formula & symmetry & experiment & method & result \\
\hline
Sr$_{2}$FePdO$_{6}$ & No. 14 & - & r2SCAN+U & theoretical density 5.98 g/cm³; energy relative to competing phases 39 meV atom⁻¹; D(E$_{F}$) 0.80 per eV per atom \\
YCo$_{2}$B$_{2}$ & No. 139 & - & r2SCAN+rVV10 & theoretical density 6.51 g/cm³; energy relative to competing phases -46 meV atom⁻¹; E$_{coh}$ 5.92 eV atom⁻¹; D(E$_{F}$) 0.30 per eV per atom \\
barium germanate & No. 19 & BaGeO3 (hexagonal): density = 4.73 g/cm³ & DFT-r2SCAN & theoretical density 5.02 g/cm³; energy relative to competing phases 15 meV atom⁻¹; E$_{coh}$ 5.37 eV atom⁻¹ \\
lithium calcium silicate & No. 121 & - & DFT-r2SCAN & theoretical density 2.96 g/cm³; energy relative to competing phases -18 meV atom⁻¹; E$_{coh}$ 5.55 eV atom⁻¹ \\
Ag$_{2}$CuAsS$_{4}$ & No. 82 & - & DFT-r2SCAN & theoretical density 4.77 g/cm³; energy relative to competing phases 13 meV atom⁻¹; E$_{coh}$ 3.23 eV atom⁻¹ \\